Simulation summary

DFT (PBE) gives Si2GeO6 (C222, orthorhombic) (-0.8% strain applied along the [100] axis) (remark: doubtful) a hole effective mass m_h* harmonically averaged over directions of 2.857 m_e.
optB88-vdW gives ordered Mg0.4Zn0.6O (Imm2, orthorhombic) a hole effective mass m_h* harmonically averaged over directions of 1.232 m_e.
DFT (PBEsol) predicts that La2YLuO6 (P3m1) (-0.75% biaxial strain in the (0001) plane) (remark: doubtful) has a hole effective mass m_h* harmonically averaged over directions of 1.116 m_e.
AM05 gives InGa3Al2P6 (P3m1, trigonal) a hole effective mass m_h* harmonically averaged over directions of 0.344 m_e.
DFT (PBE) predicts that ordered In0.6Al0.4N (R3m, rhombohedral) (constrained to the In3Ga2N5 lattice) has a hole effective mass m_h* harmonically averaged over directions of 0.184 m_e.
DFT (PBE) predicts that Zr3SiO8 (P4/mmm, tetragonal) has a hole effective mass m_h* harmonically averaged over directions of 1.076 m_e.
PBE+D3 gives Ga3P2As (P3m1, trigonal) ((0001)-plane biaxial strain: +1.6%, cell clamped out of plane) a hole effective mass m_h* harmonically averaged over directions of 0.160 m_e.
AM05 predicts that Al3As2Sb (I-4m2, tetragonal) has a hole effective mass m_h* harmonically averaged over directions of 0.207 m_e, a VRH shear modulus G of 35.41 GPa, a Young's modulus (Voigt–Reuss–Hill average) of 89.55 GPa, an elastic stiffness c11 of 118.0 GPa and an elastic stiffness c12 of 25.87 GPa.
DFT (PBE) predicts that ordered Sn0.25Ge0.5Si0.25O2 (Imm2, orthorhombic) (at p = 4 GPa) has a hole effective mass m_h* harmonically averaged over directions of 1.379 m_e.
PW91 gives Ba3ZrTi2O9 (Cmmm) (+1.6% uniaxial strain along [100]) (remark: doubtful) a hole effective mass m_h* harmonically averaged over directions of 1.319 m_e.
DFT-LDA gives CsAuF2 (R-3m, rhombohedral) (remark: doubtful: it relaxed to a cell whose proportions differ from the given one's by over 8%) a hole effective mass m_h* harmonically averaged over directions of 1.664 m_e.
DFT (PBE) predicts that Pb2OF2 (Cmmm, orthorhombic) has a hole effective mass m_h* harmonically averaged over directions of 0.705 m_e.
PBEsol+D3 predicts that BiSeBr (Pnma) (remark: doubtful) has a hole effective mass m_h* harmonically averaged over directions of 0.951 m_e.
vdW-DF-cx gives Ga2AlBN4 (Cm, monoclinic) (at p = 4.5 GPa) (remark: doubtful) a hole effective mass m_h* harmonically averaged over directions of 0.969 m_e.
DFT (PBE) predicts that NaLiGa2Se4 (C2221) (+0.5% uniaxial strain along [010]) has a hole effective mass m_h* harmonically averaged over directions of 1.211 m_e.
LDA (VWN) gives antifluorite potassium monoxide (remark: doubtful) a hole effective mass m_h* harmonically averaged over directions of 3.908 m_e.
DFT (PBEsol) gives GaAlO3 (Cm, monoclinic) (remark: doubtful) a hole effective mass m_h* harmonically averaged over directions of 4.445 m_e.
rev-vdW-DF2 gives ordered GeS0.125Se0.375Te0.5 (Pm, monoclinic) (+2.4% strain applied along the [010] axis) a hole effective mass m_h* harmonically averaged over directions of 0.312 m_e, a ΔE vs. the undeformed cell of 2.022 meV per atom and a uniaxial normal stress (compression negative) of 1.146 GPa.
r2SCAN meta-GGA gives La2ScAlO6 (P-6m2) a hole effective mass m_h* harmonically averaged over directions of 2.276 m_e.
DFT-LDA gives Rb2Zn3N2Te (P6/mmm) a hole effective mass m_h* harmonically averaged over directions of 0.579 m_e.
rSCAN predicts that ordered Ge1.5Sn1.5N4 (R-3m, rhombohedral) has a hole effective mass m_h* harmonically averaged over directions of 0.706 m_e.
r2SCAN meta-GGA gives ordered PbZr0.5Hf0.5O3 (Pmm2, orthorhombic) (under biaxial strain of +1% in the (001) plane) (remark: doubtful) a hole effective mass m_h* harmonically averaged over directions of 0.624 m_e.
DFT (PBE) gives LiFeF4 (I4_1/amd, tetragonal) (at p = 5 GPa) (remark: not the ground state; doubtful) a hole effective mass m_h* harmonically averaged over directions of 2.412 m_e.
DFT (PBEsol) gives ZnSn2O5 (Cmcm, orthorhombic) (remark: doubtful) a hole effective mass m_h* harmonically averaged over directions of 1.190 m_e.
GLLB-SC gives PbSi5C6 (Cm, monoclinic) a hole effective mass m_h* harmonically averaged over directions of 0.546 m_e.
DFT-LDA gives ordered Sn0.25Si0.75C (P-43m, cubic) (-0.8% strain applied along the [111] axis) a hole effective mass m_h* harmonically averaged over directions of 0.622 m_e, a ΔE vs. the undeformed cell of 0.990 meV per atom and a uniaxial normal stress (compression negative) of -3.616 GPa.
PBE+D3(BJ) predicts that W4S3Se5 (Pm) (+3.6% shear strain between [010] and [001]) has a hole effective mass m_h* harmonically averaged over directions of 0.746 m_e, a ΔE vs. the undeformed cell of 1.715 meV per atom and a shearing stress (τ) of 0.776 GPa.
DFT (PBE) gives Cd2HfSnO6 (R3, rhombohedral) a hole effective mass m_h* harmonically averaged over directions of 1.520 m_e.
DFT (PBEsol) predicts that ordered Ge1.5Si1.5N4 (C2, monoclinic) (-3% strain applied along the [001] axis) (remark: doubtful) has a hole effective mass m_h* harmonically averaged over directions of 1.323 m_e.
DFT (PBEsol) gives ordered Mg0.25Zn0.75O (Cm, monoclinic) ((001)-plane biaxial strain: +4.5%, cell clamped out of plane) a hole effective mass m_h* harmonically averaged over directions of 0.523 m_e.
WC predicts that a free-standing 2D crystal of cadmium difluoride (ε_biax = +2% in plane) (remark: doubtful) has a hole effective mass m_h* harmonically averaged over directions of 3.108 m_e.
DFT (PBEsol) gives YScBN3 (Imm2, orthorhombic) (remark: doubtful) a hole effective mass m_h* harmonically averaged over directions of 1.155 m_e.